First-principles data

r2SCAN+rVV10 on rev-vdW-DF2 geometries run on (111) face of bare nickel, ordered monolayer of the phosphonic acid C12H27O3P (R-PO(OH)2 → RPO3* + H2, R = dodecyl), 4.81 molecules per nm², 1 per cell (remark: not checked against measurements) finished: average reaction energy per adsorbate (uncoated surface and gas as reference, negative = favourable) = -2.28 eV, bare-surface work function Φ_0 = 5.00 eV
rev-vdW-DF2 run on pristine (10-10) face of GaN, ordered monolayer of the phosphonic acid C12H27O3P (R-PO(OH)2 → RPO3H* + H*, R = dodecyl, H* on a surface anion), 4.06 molecules per nm², 2 per cell (remark: not checked against measurements; protons moved, so the layer isn't quite the equation's product) finished: average reaction energy per adsorbate (uncoated surface and gas as reference, negative = favourable) = -5.18 eV, reaction energy per unit area relative to the uncoated surface and gas-phase molecules (negative = favorable) = -21.0 eV/nm²
BEEF-vdW on rev-vdW-DF2 geometries run on (111) face of bare gold, ordered monolayer of the sulfonic acid C4H10O3S (R-SO3H → RSO3* + ½ H2, R = butyl), 3.92 molecules per nm², 2 per cell (remark: not checked against measurements; without the herringbone reconstruction) finished: average reaction energy per adsorbate (uncoated surface and gas as reference, negative = favourable) = 0.01 eV, bare-surface work function Φ_0 = 5.39 eV
optB88-vdW on rev-vdW-DF2 geometries run on bare Pt(111), ordered monolayer of the carboxylic acid C9H18O2 (R-COOH → RCOO* + ½ H2, R = octyl), 3.75 molecules per nm², 1 per cell (remark: not checked against measurements) finished: average reaction energy per adsorbate (uncoated surface and gas as reference, negative = favourable) = -1.11 eV
r2SCAN+rVV10 on rev-vdW-DF2 geometries run on (110) face of bare tantalum, ordered monolayer of the phosphonic acid C6H7O3P (R-PO(OH)2 → RPO3* + H2, R = phenyl), 3.72 molecules per nm², 2 per cell (remark: not checked against measurements) finished: average reaction energy per adsorbate (uncoated surface and gas as reference, negative = favourable) = -4.82 eV, bare-surface work function Φ_0 = 5.01 eV
rev-vdW-DF2 run on bare θ-TaN(0001), ending in Ta, ordered monolayer of the amine C6H7N (R-NH2 → RNH2*, R = phenyl), 3.36 molecules per nm², 1 per cell (remark: not checked against measurements; the uncoated surface has a lower, rebuilt form; a ring has leant over, and binds through its carbons) finished: average reaction energy per adsorbate (uncoated surface and gas as reference, negative = favourable) = -3.01 eV, reaction energy per unit area relative to the uncoated surface and gas-phase molecules (negative = favorable) = -10.1 eV/nm²
BEEF-vdW on rev-vdW-DF2 geometries run on (111) face of bare palladium, ordered monolayer of the carboxylic acid C11H5F17O2 (R-COOH → RCOO* + ½ H2, R = 1H,1H,2H,2H-perfluorodecyl), 3.81 molecules per nm², 1 per cell (remark: not checked against measurements; r2SCAN+rVV10's magnetism here may be an artefact) finished: average reaction energy per adsorbate (uncoated surface and gas as reference, negative = favourable) = -0.63 eV, bare-surface work function Φ_0 = 5.46 eV
rev-vdW-DF2 run on adsorbate-free α-Al2O3(0001), ordered monolayer of the carboxylic acid C8H8O2 (R-COOH → RCOO* + H*, R = benzyl, H* on a surface anion), 3.41 molecules per nm², 2 per cell (remark: not checked against measurements) finished: average reaction energy per adsorbate (uncoated surface and gas as reference, negative = favourable) = -2.70 eV, reaction energy per unit area relative to the uncoated surface and gas-phase molecules (negative = favorable) = -9.2 eV/nm²
rev-vdW-DF2 run on bare tetragonal SrTiO3(001), TiO2-ended, ordered monolayer of the phosphonic acid C6H7O3P (R-PO(OH)2 → RPO3H* + H*, R = phenyl, H* on a surface anion), 4.95 molecules per nm², 3 per cell (remark: not checked against measurements; not every molecule is bonded to the surface; protons moved, so the layer isn't quite the equation's product) finished: average reaction energy per adsorbate (uncoated surface and gas as reference, negative = favourable) = -2.65 eV, reaction energy per unit area relative to the uncoated surface and gas-phase molecules (negative = favorable) = -13.1 eV/nm²
rev-vdW-DF2 run on bare Nb(110), ordered monolayer of the carboxylic acid C11H5F17O2 (R-COOH → RCOO* + ½ H2, R = 1H,1H,2H,2H-perfluorodecyl), 2.61 molecules per nm², 1 per cell (remark: not checked against measurements; a carboxylate has bent over, and binds through its carbon too) finished: average reaction energy per adsorbate (uncoated surface and gas as reference, negative = favourable) = -3.83 eV, reaction energy per unit area relative to the uncoated surface and gas-phase molecules (negative = favorable) = -10.0 eV/nm²
optB88-vdW on rev-vdW-DF2 geometries run on (111) face of bare aluminum, ordered monolayer of the thiol C12H26S (R-SH → RS* + ½ H2, R = dodecyl), 4.84 molecules per nm², 1 per cell (remark: not checked against measurements; a thicker slab binds a little more weakly) finished: average reaction energy per adsorbate (uncoated surface and gas as reference, negative = favourable) = -2.53 eV
r2SCAN+rVV10 on rev-vdW-DF2 geometries run on pristine (110) face of RuAl, ordered monolayer of the amine C10H6F17N (R-NH2 → RNH2*, R = 1H,1H,2H,2H-perfluorodecyl), 2.66 molecules per nm², 1 per cell (remark: not checked against measurements; r2SCAN+rVV10's magnetism here may be an artefact) finished: average reaction energy per adsorbate (uncoated surface and gas as reference, negative = favourable) = -2.01 eV, bare-surface work function Φ_0 = 4.81 eV
rev-vdW-DF2 run on (111) face of bare rhodium, ordered monolayer of the sulfonic acid C4H10O3S (R-SO3H → RSO3* + ½ H2, R = butyl), 4.02 molecules per nm², 1 per cell (remark: not checked against measurements) finished: average reaction energy per adsorbate (uncoated surface and gas as reference, negative = favourable) = -1.38 eV, reaction energy per unit area relative to the uncoated surface and gas-phase molecules (negative = favorable) = -5.5 eV/nm², bare-surface work function Φ_0 = 5.46 eV
rev-vdW-DF2 run on pristine tetragonal W2N (001), isostructural with β-Mo2N, ordered monolayer of the thiol C18H38S (R-SH → RS* + ½ H2, R = octadecyl), 5.46 molecules per nm², 1 per cell (remark: not checked against measurements; the uncoated surface has a lower, rebuilt form) finished: average reaction energy per adsorbate (uncoated surface and gas as reference, negative = favourable) = -3.64 eV, reaction energy per unit area relative to the uncoated surface and gas-phase molecules (negative = favorable) = -19.9 eV/nm²
rev-vdW-DF2 run on pristine (110) face of NiAl, ordered monolayer of the carboxylic acid C12H25NO2 (R-COOH → RCOO* + ½ H2, R = 11-aminoundecyl), 4.33 molecules per nm², 1 per cell (remark: not checked against measurements) finished: average reaction energy per adsorbate (uncoated surface and gas as reference, negative = favourable) = -2.51 eV, reaction energy per unit area relative to the uncoated surface and gas-phase molecules (negative = favorable) = -10.9 eV/nm², bare-surface work function Φ_0 = 4.90 eV
r2SCAN+rVV10 on rev-vdW-DF2 geometries run on bare anatase TiO2(101), ordered monolayer of the carboxylic acid C7H5F9O2 (R-COOH → RCOO* + H*, R = 1H,1H,2H,2H-perfluorohexyl, H* on a surface anion), 3.45 molecules per nm², 2 per cell (remark: not checked against measurements) finished: average reaction energy per adsorbate (uncoated surface and gas as reference, negative = favourable) = -1.92 eV
r2SCAN+rVV10 on rev-vdW-DF2 geometries run on adsorbate-free rutile-type SnO2(110), ordered monolayer of C6H6O (R-OH → RO* + H*, R = phenyl, H* on a surface anion), 3.11 molecules per nm², 2 per cell (remark: not checked against measurements; sensitive to the slab's thickness) finished: average reaction energy per adsorbate (uncoated surface and gas as reference, negative = favourable) = -2.26 eV
optB88-vdW on rev-vdW-DF2 geometries run on 4H-SiC(0001) with one OH on every top-layer Si atom, ordered monolayer of the aminosilane C15H35NOSi (O-H* + R-SiMe2(NMe2) → O-SiMe2R* + HNMe2, R = 11-hydroxyundecyl), 3.05 molecules per nm², 1 per cell (remark: not checked against measurements; on the hexagonally stacked one of this polytype's two terraces) finished: average reaction energy per adsorbate (uncoated surface and gas as reference, negative = favourable) = -1.43 eV
rev-vdW-DF2 run on α-quartz SiO2(10-10) with 7.6 vicinal silanols per nm², ordered monolayer of the aminosilane C16H37NSi (O-H* + R-SiMe2(NMe2) → O-SiMe2R* + HNMe2, R = dodecyl), 2.55 molecules per nm², 2 per cell (remark: not checked against measurements) finished: average reaction energy per adsorbate (uncoated surface and gas as reference, negative = favourable) = -1.41 eV, reaction energy per unit area relative to the uncoated surface and gas-phase molecules (negative = favorable) = -3.6 eV/nm²
BEEF-vdW on rev-vdW-DF2 geometries run on bare Ru(0001), ordered monolayer of the sulfonic acid C6H6O3S (R-SO3H → RSO3* + ½ H2, R = phenyl), 4.54 molecules per nm², 2 per cell (remark: not checked against measurements) finished: average reaction energy per adsorbate (uncoated surface and gas as reference, negative = favourable) = -1.53 eV, bare-surface work function Φ_0 = 5.23 eV
BEEF-vdW on rev-vdW-DF2 geometries run on adsorbate-free wurtzite-structure ZnO(10-10), ordered monolayer of the thiol C2H6S (R-SH → RS* + H*, R = ethyl, H* on a surface anion), 4.47 molecules per nm², 3 per cell (remark: not checked against measurements) finished: average reaction energy per adsorbate (uncoated surface and gas as reference, negative = favourable) = -1.62 eV
optB88-vdW on rev-vdW-DF2 geometries run on Si(111), with one OH on each top Si atom, ordered monolayer of the silanetriol C10H7F17O3Si (O-H* + R-Si(OH)3 → O-Si(OH)2R* + H2O, R = 1H,1H,2H,2H-perfluorodecyl), 2.61 molecules per nm², 1 per cell (remark: not checked against measurements; the silanes aren't cross-linked) finished: average reaction energy per adsorbate (uncoated surface and gas as reference, negative = favourable) = -2.18 eV
optB88-vdW on rev-vdW-DF2 geometries run on unpassivated (010) face of β-Ga2O3, ordered monolayer of the alcohol C18H38O (R-OH → RO* + H*, R = octadecyl, H* on a surface anion), 4.37 molecules per nm², 3 per cell (remark: not checked against measurements; the uncoated surface has a lower, rebuilt form) finished: average reaction energy per adsorbate (uncoated surface and gas as reference, negative = favourable) = -3.86 eV
optB88-vdW on rev-vdW-DF2 geometries run on (111) face of bare silver, ordered monolayer of the carboxylic acid C11H5F17O2 (R-COOH → RCOO* + ½ H2, R = 1H,1H,2H,2H-perfluorodecyl), 3.47 molecules per nm², 1 per cell (remark: not checked against measurements) finished: average reaction energy per adsorbate (uncoated surface and gas as reference, negative = favourable) = -1.55 eV